Computed values

[LAK] HgMnSeTe (space group P-4m2, tetragonal) (remark: not the ground state; doubtful: it includes the strain energy of another functional's geometry): E_form = -0.40 eV/atom
[PET-OMat-S (machine-learned potential)] SnReSe4 (space group C2/m, monoclinic) (remark: doubtful: it includes the strain energy of another functional's geometry): E_form = -0.17 eV/atom
[PET-OMat-S (machine-learned potential)] Si13C (space group I-4m2, tetragonal): E_form = 0.12 eV/atom
[r2SCAN] ZrSn3S4Te4 (space group C2, monoclinic) (remark: doubtful: it includes the strain energy of another functional's geometry): E_form = -0.53 eV/atom